Simulation summary

r²SCAN+U with independent particles and r²SCAN+U's gap, where absorption reaches 1 per μm gives SrNi4O8 in R-3m (remark: 0.71 eV above the gap) a photon energy at α = 1 × 10⁴ cm⁻¹ of 1.24 eV.

r²SCAN with independent particles and HSE06's gap, where absorption reaches 1 per μm gives Ga2 In1 Sb3 in #9 a photon energy at α = 1 × 10⁴ cm⁻¹ of 0.98 eV.

r²SCAN with independent particles and HSE06's gap, where absorption reaches 1 per μm gives baddeleyite (ZrO2) (gap: HSE06, wavelength: 589, thickness: 500) (remark: by direct transitions alone, 0.06 eV above the indirect gap) a photon energy at α = 1 × 10⁴ cm⁻¹ of 5.34 eV.

r²SCAN+rVV10 with independent particles and HSE06's gap, where absorption reaches 1 per μm predicts that InSb3S6 in Cmc21 has a photon energy at α = 1 × 10⁴ cm⁻¹ of 2.05 eV.

r²SCAN with independent particles and HSE06's gap, where absorption reaches 1 per μm gives alpha-Bi2O2(SeO3) (remark: by direct transitions alone, 0.26 eV above the indirect gap) a photon energy at α = 1 × 10⁴ cm⁻¹ of 4.48 eV.

r²SCAN with independent particles and HSE06's gap, where absorption reaches 1 per μm predicts that GdAl22O34 in P-1 (remark: by direct transitions alone, 0.13 eV above the indirect gap) has a photon energy at α = 1 × 10⁴ cm⁻¹ of 1.62 eV.

r²SCAN with independent particles and HSE06's gap, where absorption reaches 1 per μm gives MgGe(BO3)2 in R-3 (remark: by direct transitions alone, 0.15 eV above the indirect gap) a photon energy at α = 1 × 10⁴ cm⁻¹ of 6.81 eV.

r²SCAN with independent particles and r²SCANh's gap, where absorption reaches 1 per μm gives kesterite Cu2ZnGeS4 in I-4 (gap: own, wavelength: 589, thickness: 500) a photon energy at α = 1 × 10⁴ cm⁻¹ of 1.91 eV.

r²SCAN with independent particles and HSE06's gap, where absorption reaches 1 per μm gives Ge2 O6 Zr1 in #162 (remark: by direct transitions alone, 0.17 eV above the indirect gap) a photon energy at α = 1 × 10⁴ cm⁻¹ of 5.50 eV.

r²SCAN with independent particles and HSE06's gap, where absorption reaches 1 per μm gives 4H-ZnS in P63mc a photon energy at α = 1 × 10⁴ cm⁻¹ of 3.44 eV.

r²SCAN with independent particles and HSE06's gap, where absorption reaches 1 per μm gives chalcopyrite LiInTe2 a photon energy at α = 1 × 10⁴ cm⁻¹ of 2.36 eV.

r²SCAN with independent particles and G0W0's gap, where absorption reaches 1 per μm gives Cd4BeTe5 in I-4 a photon energy at α = 1 × 10⁴ cm⁻¹ of 2.26 eV.